First-principles data

Within r2SCAN, Ca4TeSeF4 (Cmmm) is found to have a total (electronic + ionic) dielectric constant of 15.9. Ga2AlB2P5 (Cm) was studied in r2SCAN, where its volume equals 16.6 Å³ per atom. GdPt5Al2 (I4/mmm) was studied in optB86b-vdW+U, where its net magnetic moment μ equals 0.88 μ_B/atom. BaPt4Au (P-6m2) was studied in r²SCAN+D3(BJ)-ATM, where its enthalpy of formation equals -0.55 eV atom⁻¹. ordered In0.5Ga0.5Y2P3 (Cm) was studied in r²SCAN+SOC (remark: doubtful: the gap is so narrow that the bands may be crossed or inverted), where its calculated direct gap E_g,dir equals 0.108 eV. Within PBEsol, ordered Mg0.25Cd0.25Zn0.5O (I-42m) is found to have a volume of 12.8 Å³ per atom. Rb2TeS2F4 (C2/m) was studied in r²SCAN+D4, where its one-third of the trace of the high-frequency dielectric tensor equals 2.754 and its isotropically averaged refractive index n(λ → ∞) equals 1.660. KTlI2 (R3m) was studied in r²SCAN+SOC, where its harmonic mean of the directional hole effective masses equals 1.484 m0.